Compound & Symmetry & Case & Functional & Remark & Result & experimental value \\
\hline
LiCdPSe$_{4}$(100) slab & No. 82 & thickness t = 15.4 Å & HISS+SOC & - & VBM depth below vacuum 6.81 eV & - \\
Ca$_{2}$Cu$_{7}$Al$_{3}$ & No. 10 & neutral Al-on-Cu antisite defect (Al$_\text{Cu}$) (site 1 of 5), 24-atom cell, μ$_{i}$ = μ$_{i}$(pure element) & DFT (LDA) & doubtful: it includes the strain energy of another functional's geometry & formation energy E$_{f}$ -0.54 eV & - \\
Ba$_{2}$Zn$_{2}$AsSbF$_{2}$ & No. 99 & substitutional Ga impurity at the Zn site (Ga$_\text{Zn}$), on 1 of 8 sublattice sites & r²SCAN+SOC & - & computed E$_{gap}$ (HOMO-LUMO) 0.000 eV & - \\
In$_{2}$Ga$_{2}$Se$_{3}$Te & No. 1 & substitutional Si impurity at the Ga site (Si$_\text{Ga}$) (next to 1 Ga and 3 Se), on 1 of 8 sublattice sites & r²SCAN+D3(BJ) & - & length of lattice vector a 3.982 angstrom; lattice parameter b 6.935 angstrom; unit-cell parameter c 8.567 angstrom; average nearest-neighbor distance at the 4-coordinate dopant site 2.389 angstrom; ΔV/V (per-atom volumes) -0.149 % & - \\
Hf$_{2}$Mo$_{2}$C$_{3}$(110) slab & No. 12 & thickness t = 9.0 Å & PBEsol+DMFT & - & largest local d moment surviving at long times in the paramagnet 0.195 Bohr magnetons; largest instantaneous d-shell magnetic moment 1.753 Bohr magnetons; effective mass enhancement 1.089 & - \\
TiWPt2Al4 & Pmm2 & Pb substituting for Al (site 2 of 4), 1 in 16 & OFR2 & doubtful: it includes the strain energy of another functional's geometry & substitution energy E$_{sub}$ 2.54 eV & - \\
Co$_{8}$Ge & No. 139 & neutral Ge-on-Co antisite defect (Ge$_\text{Co}$) (next to 11 Co and 1 Ge), 27-atom supercell & r²SCAN+rVV10 & - & near-Fermi-level density of states (DOS, window half-width ≈ 0.4 eV) 0.830 states/eV per atom; spin polarisation of the electronic states near the Fermi level -61.70 %; cell spin magnetic moment 39.69 Bohr magnetons; largest local spin magnetic moment μ$_{spin}$ 1.875 Bohr magnetons & - \\
Pb$_{2}$SnMgTeS$_{3}$ & No. 2 & - & PET-OMAD-S (machine-learned potential) & - & bulk modulus B 48 GPa & - \\
SrCaPtAu & - & (110) film, about 8 Å thick & DFT (LDA) & doubtful & near-Fermi-level density of states (DOS, window half-width ≈ 0.2 eV) 0.395 states/eV per atom & - \\
CuTe$_{2}$Se$_{2}$ & No. 15 & - & DFT-PBEsol & without LO-TO splitting & highest Γ-point phonon frequency 206 cm⁻¹ & - \\
VMo$_{3}$N$_{4}$ & No. 187 & - & DFT (LDA) & - & near-Fermi-level density of states (DOS, window half-width ≈ 0.4 eV) 0.379 states/eV per atom & - \\
Ag$_{7}$Al$_{3}$ & No. 2 & substitutional Pb impurity at the Al site (Pb$_\text{Al}$) (next to 12 Ag), on 1 of 9 sublattice sites & DFT-PBEsol & - & substitution energy E$_{sub}$ 0.96 eV & - \\
SC16 gallium arsenide(001) slab & - & thickness t = 6.9 Å & DFT (r2SCAN) & - & E$_{surf}$ 0.29 J/m^2 & GaAs (F-43m): surface energy = 0.87 J/m² ((110) face, fracture energy, fracture experiments) \\
TiSnSSe$_{3}$ & No. 156 & neutral Se-on-S antisite defect (Se$_\text{S}$) (next to 3 Ti), 36-atom cell, μ$_{i}$ = μ$_{i}$(pure element) & r²SCAN+rVV10 & doubtful: it includes the strain energy of another functional's geometry & formation energy E$_{f}$ 0.35 eV & - \\
Ag$_{2}$Cu$_{3}$(110) slab & No. 123 & thickness t = 7.9 Å & DFT-PBEsol & doubtful & near-Fermi-level density of states (DOS, window half-width ≈ 0.2 eV) 0.344 states/eV per atom & - \\
KTlCl$_{2}$(11$\bar{2}$0) slab & No. 160 & thickness t = 6.5 Å & hybrid DFT (HSE06) & - & CBM depth below vacuum 1.58 eV & - \\